Calculated properties

r2SCAN+rVV10 gives tetragonal P1 S1 Y2 (I41/amd, #141) a shear modulus of 66 GPa and a Young's modulus of 161 GPa.
r²SCAN predicts that Sr5LaO6 (C2/m) has a shear modulus of 59 GPa and a Young's modulus of 149 GPa.
r2SCAN+U gives orthorhombic Mn1 O5 V2 (Cmcm, #63) a shear modulus of 65 GPa and a Young's modulus of 173 GPa.
r²SCAN predicts that monoclinic Co5 Ir3 (C2/c, #15) has a shear modulus of 115 GPa and a Young's modulus of 301 GPa.
r²SCAN predicts that orthorhombic Ca3 O6 Tl2 (Pbam, #55) has a shear modulus of 49 GPa and a Young's modulus of 129 GPa.
r2SCAN+U gives triclinic Mo1 O6 Zr2 (P-1, #2) a shear modulus of 107 GPa and a Young's modulus of 279 GPa.
r²SCAN gives orthorhombic chromium(III) phosphide (Pnma, #62) a shear modulus of 93 GPa and a Young's modulus of 205 GPa.
r2SCAN+rVV10 gives triclinic (NH4)2C4O6N8·2H2O (P-1, #2) a shear modulus of 10 GPa and a Young's modulus of 26 GPa.
r2SCAN+rVV10 gives cubic In1 Rh1 Sb1 (F-43m, #216) a shear modulus of 31 GPa and a Young's modulus of 86 GPa.
r2SCAN+rVV10 gives trigonal trimagnesium diphosphide (P-3m1, #164) a shear modulus of 32 GPa and a Young's modulus of 82 GPa.
r²SCAN gives La4Ti5Si4O22 (C2/m) a shear modulus of 77 GPa and a Young's modulus of 199 GPa.
r²SCAN gives tetragonal Nb5 Se4 (I4/m, #87) a shear modulus of 54 GPa and a Young's modulus of 141 GPa.
r2SCAN+rVV10 predicts that orthorhombic In3 Te1 (Imma, #74) has a shear modulus of 9 GPa and a Young's modulus of 24 GPa.
r²SCAN gives monoclinic Au1 C16 Si15 (Cm, #8) a shear modulus of 177 GPa and a Young's modulus of 419 GPa.
r²SCAN predicts that tetragonal Bi1 Ni1 O4 (I41md, #109) has a shear modulus of 52 GPa and a Young's modulus of 140 GPa.
r²SCAN predicts that rhombohedral Co7 Dy3 Mn2 (R-3m, #166) has a shear modulus of 35 GPa and a Young's modulus of 96 GPa.
r2SCAN+rVV10 predicts that K2AuI (I41/amd) has a shear modulus of 7 GPa and a Young's modulus of 17 GPa.
r²SCAN predicts that hexagonal Cu1 La1 Si1 (P63/mmc, #194) has a shear modulus of 48 GPa and a Young's modulus of 121 GPa.
r²SCAN predicts that LiRh3 (Imm2) has a shear modulus of 92 GPa and a Young's modulus of 240 GPa.
GGA-PBEsol gives 6H-CaAlSi (P63/mmc) a shear modulus of 43 GPa and a Young's modulus of 104 GPa.
r²SCAN predicts that triclinic As1 La1 Mn1 O5 (P-1, #2) has a shear modulus of 19 GPa and a Young's modulus of 53 GPa.
r²SCAN gives tetragonal Cu4 Ni5 (I4/mmm, #139) a shear modulus of 77 GPa and a Young's modulus of 204 GPa.
r²SCAN predicts that orthorhombic Al1 C2 Hf4 (Cmcm, #63) has a shear modulus of 115 GPa and a Young's modulus of 280 GPa.
r²SCAN gives orthorhombic Au2 Ba1 Pd3 (Cmmm, #65) a shear modulus of 41 GPa and a Young's modulus of 109 GPa.
r²SCAN gives CuSi31B16P16 (C2) a shear modulus of 87 GPa and a Young's modulus of 210 GPa.
r²SCAN gives tetragonal Cd9 Cu2 La1 (I41/amd, #141) a shear modulus of 39 GPa and a Young's modulus of 99 GPa.
r2SCAN+rVV10 predicts that Ba3Y2O6 (I4/mmm) has a shear modulus of 38 GPa and a Young's modulus of 101 GPa.
r2SCAN+rVV10 gives orthorhombic Ir1 Si1 Y1 (Pnma, #62) a shear modulus of 83 GPa and a Young's modulus of 210 GPa.
r²SCAN gives Pb2SiSe4 (P21/c) a shear modulus of 9 GPa and a Young's modulus of 22 GPa.
r2SCAN+U predicts that orthorhombic Mn1 O7 Sr3 Ti1 (Cmcm, #63) has a shear modulus of 95 GPa and a Young's modulus of 236 GPa.
r2SCAN+rVV10 gives tetragonal Tb5 Te4 Tl1 (I4/m, #87) a shear modulus of 36 GPa and a Young's modulus of 92 GPa.
r²SCAN gives orthorhombic Ge3 Zr1 (Cmcm, #63) a shear modulus of 72 GPa and a Young's modulus of 176 GPa.